Computed values

| Crystal | Space group | Case | Functional | Remark | Result |
|---|---|---|---|---|---|
| Al2Se2S | Cc | - | r2SCAN | - | bulk modulus B0 33 GPa |
| FeCo4Al3 | Im-3m | - | r2SCAN | - | maximum magnetic moment on an individual atom 2.84 μB; saturation magnetization 0.65 T; magnitude of the spin polarisation of the Fermi-level density of states 99 %; energy advantage of parallel spin alignment over the best alternative arrangement 52 meV per magnetic atom |
| D023 zirconium trialuminide | - | - | r2SCAN | - | net magnetic moment μ 0.0 μB per atom |
| Al2SiS | I-42d | - | r2SCAN with the gap of HSE06, with independent particles | - | maximum refractive index over all polarization directions at a wavelength of 1550 nm 3.01 |
| CsCl-type CoGa | - | - | Meep, on r2SCAN | - | polarization extinction ratio (PER) of the wire grid at 365 nm 17.1 dB; WGP transmittance at 365 nm 67 % |
| tetragonal Ba2YCu3O6 | - | - | r2SCAN+U | - | shear modulus G 47 GPa; Young's modulus of elasticity 123 GPa |
| Rb6AlSb3 | P21/m | (011) surface | r2SCAN+rVV10 | - | E_surf 0.3 J m-2 |
| Ca3CdO4 | Pmmn | - | AMSET without the carriers' screening of phonons (r2SCAN's bands fitted to HSE06's, with spin-orbit coupling) | - | relative contribution of polar optical phonons to hole scattering in the pure crystal at 900 K 97 %; p-type power factor anisotropy at 900 K (AMSET, best-axis peak over worst-axis value at the same doping) 1000; AMSET best-axis power factor S²σ at optimal hole doping at 900 K 18.1 μW/(cm K²); σ (p = 10¹⁹ cm⁻³, 900 K, AMSET) 2 S/cm; hole drift mobility μ computed using AMSET at a carrier density of 10¹⁹ cm⁻³ and 900 K 1 cm2/V·s |
| In5PbSb3Te | P1 | temperature: 300, mass of: Pb, mass: 118.7 | Boltzmann equation in r2SCAN+rVV10, with Pb's mass set to 118.7 | without scattering by electrons; metallic, and in good metals electrons carry most of the heat; the lattice part leaves out scattering by electrons, so may be too high | r2SCAN Boltzmann-transport lattice thermal conductivity κ_lat at 300 K, averaged over x, y and z, with the mass of one element artificially changed 3.72 W/(m K); lattice thermal conductivity along the most conductive direction at 300 K (BTE, r2SCAN, atomic mass of one element changed) 3.78 W/(m K); lowest directional κL at 300 K (r2SCAN, phonon BTE, mass of one element altered) 3.64 W/(m K); lattice thermal conductivity anisotropy κ_max/κ_min at 300 K with one element's mass changed (BTE, r2SCAN) 1.04; isotopically pure average lattice thermal conductivity at 300 K (r2SCAN, BTE, one element's mass changed) 3.73 W/(m K); BTE-calculated LTC along the a axis at 300 K using r2SCAN with one element assigned a different mass 3.76 W/(m K) |
| trigonal GST-147(10-14) surface | - | - | r2SCAN+D4 | - | E_surf 0.3 J m-2 |
| Ca4SeS3 | Pm-3m | temperature: 300, grain: 20, mass of: Se, mass: 32.1 | Boltzmann equation in r2SCAN, with Se's mass set to 32.1 | - | wave-like tunneling fraction of the lattice thermal conductivity at 300 K from the Boltzmann transport equation in r2SCAN with the mass of one element altered 2.20 %; 4-phonon to total scattering rate ratio τ_4ph⁻¹/τ_tot⁻¹ for heat-carrying modes with one element's mass rescaled (phonon BTE, r2SCAN, 300 K) 14.1 %; phonon mean free path at 50% cumulative lattice thermal conductivity at 300 K (BTE, r2SCAN, one element's mass changed) 40.8 nm; BTE-calculated LTC along the a axis at 300 K using r2SCAN with one element assigned a different mass 17.39 W/(m K); b-direction κph at 300 K from the Peierls–Boltzmann equation at the r²SCAN level, with one element assigned a different atomic mass 17.39 W/(m K); c-axis lattice thermal conductivity at 300 K from the Boltzmann transport equation in r2SCAN with the atomic mass of one element altered 17.39 W/(m K) |
| CrFe11Si4 | P4mm | - | r2SCAN | the magnetic order is undecided | net magnetic moment μ 0.0 μB per atom |